## a (10-12) grain boundary in Ru with O in hole 1
r2SCAN (on a learned potential's structure, mesh ang: 32) results
segregation energy normalised per defect: -1.93 eV